rev-vdW-DF2//r²SCAN+rVV10 predicts that the reaction Si2Cl6 → Si2Cl5* + Cl* at a full inhibitor layer of aniline (bound by aniline → C6H6N* + ½ H2; 5.4 per nm²), less one molecule per cell, on clean Cu(111) surface (supercell area of 1.48 nm²) (remark: not checked against measurements; an unconfirmed saddle; the inhibitors move aside, over an unknown barrier) has a TS energy relative to separated reactants of 2.06 eV, a barrier height measured from the adsorbed state of 2.37 eV and an increase in TS energy caused by the inhibitor, relative to the uninhibited surface, each at its best site of 1.80 eV.
HSE06-D3(BJ)//r²SCAN+rVV10 gives the reaction O-[C3H9Si]* + MoO2Cl2 → O-MoOCl2(O[C3H9Si])* at a full inhibitor layer of (dimethylamino)trimethylsilane (bound by SiMe3(NMe2) + H* → SiC3H9* + C2H7N; 3.1 per nm²), less one molecule per cell, on surface-hydroxylated ($\bar{1}$11)-oriented monoclinic HfO$_2$ carrying 2.3 terminally bound and 2.3 bridged OH per nm² (supercell area of 1.31 nm²) (remark: not checked against measurements; a higher saddle may lie on the way; the reference layer relaxed to a lower form) a TS energy relative to separated reactants of -1.27 eV and a barrier height measured from the adsorbed state of 0.87 eV.
rev-vdW-DF2//r²SCAN+rVV10 gives the reaction HfCl4 → HfCl3* + Cl* at a full inhibitor layer of 1-octanethiol (bound by OctSH → C8H17S* + ½ H2; 6.1 per nm²), less one molecule per cell, on bare W(110) (1.48 nm² cell) (remark: not checked against measurements; the inhibitors move aside, over an unknown barrier; the top may be a constrained point on the way into the layer) a TS energy relative to separated reactants of 0.97 eV and an increase in TS energy caused by the inhibitor, relative to the uninhibited surface, each at its best site of 3.59 eV.
optB88-vdW//r²SCAN+rVV10 gives the reaction Ru(tmm)(CO)3 → Ru(tmm)(CO)2* + CO (Ru(tmm)(CO)3 = tricarbonyl(trimethylenemethane)ruthenium) at a full inhibitor layer of (dimethylamino)dimethyl(3,3,3-trifluoropropyl)silane (bound by SiMe2(C2H4CF3)(NMe2) + H* → SiC5H10F3* + C2H7N; 2.1 per nm²), less one molecule per cell, on amorphous SiO$_2$ surface with an OH density of 4.1 nm⁻² (supercell area of 1.45 nm²) (remark: not checked against measurements; one patch of a glass that a learned potential made; the slab has a lower form) a TS energy relative to separated reactants of 0.85 eV, a barrier height measured from the adsorbed state of 1.78 eV, an increase in TS energy caused by the inhibitor, relative to the uninhibited surface, each at its best site of 0.15 eV, a reaction energy from the separated reactants to the adsorbed products of 0.69 eV and a reaction energy from the separated reactants to the separated products of 0.82 eV.
optB88-vdW//r²SCAN+rVV10 gives the reaction Mo(cht)(CO)3 → C10H7MoO3* + H* (by C-H scission, on the surface's metal atoms; Mo(cht)(CO)3 = tricarbonyl(cycloheptatriene)molybdenum) at a full inhibitor layer of 3-hexyne (bound by hexyne → C6H9* + ½ H2; 2.8 per nm²), less one molecule per cell, on bare TiN(100) (1.78 nm² cell) (remark: not checked against measurements; from a constrained structure, not a true saddle; other bonds change too) a TS energy relative to separated reactants of 0.33 eV and an increase in TS energy caused by the inhibitor, relative to the uninhibited surface, each at its best site of 0.78 eV.
r²SCAN+rVV10 predicts that the reaction Ru(tmm)(CO)3 → Ru(tmm)(CO)2* + CO* (Ru(tmm)(CO)3 = tricarbonyl(trimethylenemethane)ruthenium) at a full inhibitor layer of diethyl disulfide (bound by Et2S2 → 2 C2H5S*; 2.5 per nm²), less one molecule per cell, on clean Ru(0001) surface (supercell area of 1.57 nm²) (remark: not checked against measurements; from a constrained structure, not a true saddle; the inhibitors move aside, over an unknown barrier) has a TS energy relative to separated reactants of -3.34 eV and an increase in TS energy caused by the inhibitor, relative to the uninhibited surface, each at its best site of 0.60 eV.